HSE06 on r²SCAN geometries predicts that an O atom (bonded to 1 In, 1 Ga and 1 Zn; to 1 Ga and 2 Zn without the defect; 2.45 Å from the defect) at interstitial H (charge +1; as a hydroxyl; nearest metals Ga at 2.5 Å, Ga at 2.5 Å, Zn at 2.6 Å, In at 2.7 Å and In at 2.7 Å) in amorphous 2:1:2 indium-gallium-zinc oxide (remark: such values missed their lab check; a learned potential made the glass; includes a lasting rearrangement of the glass) has a ¹⁷O quadrupole coupling constant (C_Q) of 4.58 MHz.